Simulation summary

N2H4* dissociation to 2 NH2* on Mo(321) pre-covered with 7.2 Cl atoms/nm², surface cell area 1.11 nm²
functional: r2SCAN+rVV10//rev-vdW-DF2
remark: the same calculation in rev-vdW-DF2 missed its lab check on clean surfaces' barriers; any barrier to entering the layer is left out
transition-state level on the energy profile, with the gas-phase reactant as zero: -1.30 eV

baddeleyite (ZrO₂), pair made of lanthanum on the zirconium site and nitrogen on the oxygen site, charge +1, spin 1/2, on the O site with 3 Zr at a mean 2.09 Å, about C1 symmetry, nucleus: O with 3 Zr at 2.08 to 2.12 Å, 2.7 Å from the atom with the most spin
functional: r2SCAN on HSE06 geometries
¹⁷O quadrupolar coupling constant CQ: -0.99 MHz
spin density integrated over the atom's Voronoi cell: 0.031 electrons

OsAl in Pm-3m, Sn migration by the vacancy mechanism, on Os's site, paired with a vacancy of Os
functional: r²SCAN
remark: this method missed its lab check; an upper bound
Q at fixed vacancy concentration: 2.86 eV

H₃PO₄ attack on a HfF₃-OHf(OH)₃ cluster representing HfO₂ with Hf–O bond rupture in aqueous medium, 3 additional explicit H₂O, etchant at 1 mol L⁻¹, path starting with binding of the new group at the metal center
functional: LC-ωPBE-D3(BJ)/SMD//B3LYP-D4
remark: this method missed its lab check; in ωB97M-V/SMD it lies below a neighboring minimum, so is no barrier from that side; includes the metal's uptake of water; the metal may hold too few waters; forms with a further bridge, which can be much lower, were left out
G_rel of the 1st TS (forming Hf–O bond, 25 °C, zero at separated reactants): -109.4 kJ/mol